DFT results

PO* + * → O* + P* on Ru(10-15), with * a surface site
functional: RPBE//rev-vdW-DF2
activation barrier from the adsorbed reactant: 0.61 eV

dissociation of adsorbed Mo(CH<sub>2</sub>CHCH<sub>2</sub>) into Mo* and CH<sub>2</sub>CHCH<sub>2</sub>* on Mo(111)
functional: RPBE//rev-vdW-DF2
activation barrier from the adsorbed reactant: 0.73 eV